DFT results

Q: What does isotropic Eliashberg theory in PBEsol give for orthorhombic Ca4In2N (Cmmm, orthorhombic)?
A: The isotropic Eliashberg Tc is 0.0 K.

Task: estimate the isotropic Eliashberg theory in PBEsol result for CaRhN (P42/mmc).
Answer: isotropic Eliashberg Tc 2.3 K

Q: What does isotropic Eliashberg theory in PBEsol give for rhombohedral Pb4AsSe3 (R-3m, rhombohedral)?
A: The isotropic Eliashberg Tc is 3.5 K.

Task: estimate the isotropic Eliashberg theory in PBEsol result for orthorhombic HfPd5 (Cmmm, orthorhombic).
Answer: isotropic Eliashberg Tc 0.0 K

Q: What does isotropic Eliashberg theory in PBEsol give for tetragonal TiNb10Cu (P4mm, tetragonal)?
A: The isotropic Eliashberg Tc is 13.5 K.

Q: What does isotropic Eliashberg theory in PBEsol give for cubic Y3ScZn4 (Im-3m, cubic)?
A: The isotropic Eliashberg Tc is 3.1 K.

Q: What does isotropic Eliashberg theory in PBEsol give for cubic Hf3NbC4 (Pm-3m, cubic)?
A: The isotropic Eliashberg Tc is 0.5 K.

Task: estimate the isotropic Eliashberg theory in PBEsol result for trigonal Lu3ScPb2Te2 (P3m1, trigonal).
Answer: isotropic Eliashberg Tc 0.0 K

Q: What does isotropic Eliashberg theory in PBEsol give for orthorhombic ZrTa2NbB4 (Pmm2, orthorhombic)?
A: The isotropic Eliashberg Tc is 0.0 K.

Task: estimate the isotropic Eliashberg theory in PBEsol result for PbNbSe2 (P-6m2).
Answer: isotropic Eliashberg Tc 1.7 K

Task: estimate the isotropic Eliashberg theory in PBEsol result for tetragonal Y3Sc6Tl2PbC3 (P4/mmm, tetragonal).
Answer: isotropic Eliashberg Tc 0.0 K

Task: estimate the isotropic Eliashberg theory in PBEsol result for tetragonal CuTlInGa3 (P4/nmm, tetragonal).
Answer: isotropic Eliashberg Tc 2.2 K